Simulation summary

Boltzmann equation in r2SCAN+rVV10 predicts that orthorhombic Sr$_2$OI$_2$ (Ibam) (temperature: 300) has a mean lattice thermal conductivity in r2SCAN with dispersion forces at 300 K of 0.98 W/(m K), a lattice thermal conductivity in its worst direction at 300 K by the Boltzmann equation in r2SCAN of 0.60 W/(m K), a ratio of the best direction's lattice thermal conductivity to the worst's at 300 K by the Boltzmann equation in r2SCAN of 2.76, a mean width of the phonons, as a share of their frequency, at 300 K by the Boltzmann equation in r2SCAN of 4.2 % and a share of the lattice thermal conductivity that is tunnelling between modes at 300 K by the Boltzmann equation in r2SCAN of 16 %. Boltzmann equation in r2SCAN+rVV10 gives orthorhombic calcium chloride (CaCl$_2$) (Pbcn) a mean lattice thermal conductivity in r2SCAN with dispersion forces at 300 K of 1.94 W/(m K), a lattice thermal conductivity in its worst direction at 300 K by the Boltzmann equation in r2SCAN of 1.74 W/(m K), a share of the lattice thermal conductivity that is tunnelling between modes at 300 K by the Boltzmann equation in r2SCAN of 17 %, a mean width of the phonons, as a share of their frequency, at 300 K by the Boltzmann equation in r2SCAN of 3.3 % and a ratio of the best direction's lattice thermal conductivity to the worst's at 300 K by the Boltzmann equation in r2SCAN of 1.22. As measured, CaCl2 (Pnnm) has a thermal conductivity of 0.04 W/(cm K). Boltzmann equation in r2SCAN+rVV10 predicts that orthorhombic Ac$_2$Br$_5$Cl (Amm2) (temperature: 300) has a mean lattice thermal conductivity in r2SCAN with dispersion forces at 300 K of 1.28 W/(m K).